Computed values

crystal, space group, case, theory, remark, result, experimental value
ordered Cs2CaCl2I0.5Br1.5, "Amm2, orthorhombic", under uniaxial strain of +0.5% in the [010] direction, GGA-PBEsol, -, mean atomic volume 37.3 A^3/atom, -
SnO, "Pca21, orthorhombic", "uniaxially strained by +3% along [100], zero transverse strain", HSE, -, optical absorption threshold at 10 per micron 3.380 eV; reflectance at 589 nm 20.20 %; 589 nm refractive index 2.633; absorption index k at 589 nm 0.000; 193 nm refractive index 1.569; absorption index k at 193 nm 1.302, unstrained SnO (P4/nmm): refractive index 2.78 (at 589 nm)
CsPbInBr5Cl, "P1, triclinic", -, HSE, -, calculated band gap E_g 3.67 eV, -
MgAg2ZrSe4, "I-4, tetragonal", +1.2% equibiaxial strain in (001), rMS-RPBEl, doubtful, electron effective mass m* 0.69 m_0, -